First-principles data

At the derived from HSE06, and from the study of self-trapping (r²SCAN, with the carrier's self-interaction removed), with any spin-orbit correction level, dolomite-type CaSn(BO<sub>3</sub>)<sub>2</sub> shows a calculated band gap, with any spin-orbit shift, less the depth of the self-trapped electron's level of 3.61 eV.

According to r²SCAN+rVV10, GdIrCu (space group Imma, #74) has a bulk modulus of 156 GPa.

According to r2SCAN, the (114) surface of Nb2W3Mo4 (space group I4/mmm) has a surface energy of 3.33 J/m2.

According to r²SCAN+rVV10, YSb3S6 (space group P21/m) has a volume of 23.6 Å³/atom.